First-principles data

the gas-phase protolysis Al(CH3)2Cl + HN(CH3)2 → Al(N(CH3)2)(CH3)Cl + CH4 was studied in transition-state theory with Eckart tunneling on ωB97M-V//ωB97X-D3(BJ) (remark: this method missed its lab check on rates), where its log10 of the reaction probability per collision (100 °C, high-pressure limit) equals -7.0, its log10 of the reaction probability per collision (200 °C, high-pressure limit) equals -6.7, its log10 of the reaction probability per collision (300 °C, high-pressure limit) equals -6.5 and its log10 of the reaction probability per collision (400 °C, high-pressure limit) equals -6.3.
Within transition-state theory with Eckart tunneling on ωB97M-V//ωB97X-D3(BJ), the formation of In(CH₂)(CH₃)₂ and OH from In(CH₃)₃ and a free O atom via gas-phase abstraction (remark: in ωB97M-V at 300 °C it's limited by collisions, so only an upper bound; overstated, as the saddle lies below the reactants; the pair may be trapped as a complex) is found to have a log10 of the reaction probability per collision (100 °C, high-pressure limit) of 0.0, a log10 of the reaction probability per collision (200 °C, high-pressure limit) of 0.0, a log10 of the reaction probability per collision (300 °C, high-pressure limit) of 0.0 and a log10 of the reaction probability per collision (400 °C, high-pressure limit) of 0.0.
Within transition-state theory with Eckart tunneling on ωB97M-V//ωB97X-D3(BJ), the gas-phase reaction of Ir(CH₂CHCH₂)(CO)₂ with H₂O giving the oxidative-addition product IrH(CH₂CHCH₂)(OH)(CO)₂ (remark: this method missed its lab check on rates; may be far slower at low pressure) is found to have a log10 of the reaction probability per collision (100 °C, high-pressure limit) of -24.5, a log10 of the reaction probability per collision (200 °C, high-pressure limit) of -20.3, a log10 of the reaction probability per collision (300 °C, high-pressure limit) of -17.5 and a log10 of the reaction probability per collision (400 °C, high-pressure limit) of -15.6.
the gas-phase protolysis Pt(CH3)3Cp + HCOOH → Pt(HCOO)(CH3)3 + CpH was studied in transition-state theory with Eckart tunneling on ωB97M-V//ωB97X-D3(BJ) (remark: this method missed its lab check on rates; part of the path wasn't followed, so the barrier may be higher), where its log10 of the reaction probability per collision (100 °C, high-pressure limit) equals -16.4, its log10 of the reaction probability per collision (200 °C, high-pressure limit) equals -14.3, its log10 of the reaction probability per collision (300 °C, high-pressure limit) equals -12.9 and its log10 of the reaction probability per collision (400 °C, high-pressure limit) equals -11.8.
Within transition-state theory with Eckart tunneling on ωB97M-V//ωB97X-D3(BJ), the gas-phase ligand exchange NiCp(NO) + AlH3 → NiH(NO) + AlH2Cp (remark: not checked against measurements; in ωB97M-V at 300 °C it's limited by the products' separation, so only an upper bound; spin-contaminated; overstated, as the saddle lies below the reactants) is found to have a log10 of the reaction probability per collision (100 °C, high-pressure limit) of -13.9, a log10 of the reaction probability per collision (200 °C, high-pressure limit) of -10.3, a log10 of the reaction probability per collision (300 °C, high-pressure limit) of -8.0 and a log10 of the reaction probability per collision (400 °C, high-pressure limit) of -6.4.
Within transition-state theory with Eckart tunneling on ωB97M-V//ωB97X-D3(BJ), the vapor-phase conversion of TaHCl₄ and SiH₄ into TaH₂Cl₃ and SiH₃Cl by exchange of ligands (remark: not checked against measurements) is found to have a log10 of the reaction probability per collision (100 °C, high-pressure limit) of -16.6, a log10 of the reaction probability per collision (200 °C, high-pressure limit) of -14.0, a log10 of the reaction probability per collision (300 °C, high-pressure limit) of -12.3 and a log10 of the reaction probability per collision (400 °C, high-pressure limit) of -11.1.
Within transition-state theory with Eckart tunneling on ωB97M-V//ωB97X-D3(BJ), the gas-phase abstraction Sc(Me-amd)3 + H → Sc(CH3NC(CH2)NCH3)(Me-amd)2 + H2 (Me-amd: N,N'-dimethylacetamidinate) (remark: not checked against measurements) is found to have a log10 of the reaction probability per collision (100 °C, high-pressure limit) of -6.5, a log10 of the reaction probability per collision (200 °C, high-pressure limit) of -5.7, a log10 of the reaction probability per collision (300 °C, high-pressure limit) of -5.1 and a log10 of the reaction probability per collision (400 °C, high-pressure limit) of -4.6.